* Ce2Os3Si(10-11) slab (space group R-3m, No. 166): r²SCAN specific surface energy 1.71 J/m²
* Rh7AsP3 (space group R3m, No. 160): r²SCAN heat of formation -0.73 eV per atom
* CaY2HfSe6 (space group C2/m, No. 12): G0W0 with spin-orbit coupling calculated band gap Eg 2.48 eV
* beta-PtO2 (space group Pnnm): HSE calculated minimum vertical gap between the valence and conduction bands 2.19 eV
* KMg3Pd(AsO4)3 (space group C2/c, No. 15): HSE calculated minimum vertical gap between the valence and conduction bands 3.25 eV
* Sr2RuTaO6 (space group P21/c), (010) surface: r²SCAN specific surface energy 1.36 J/m²
* Cu2WTe4 (space group I-42m, No. 121): r2SCAN+rVV10 compression modulus 26 GPa
* Ba5V3O12F (space group P6_3/m, No. 176): HSE calculated minimum vertical gap between the valence and conduction bands 5.70 eV, calculated band gap with SOC 5.68 eV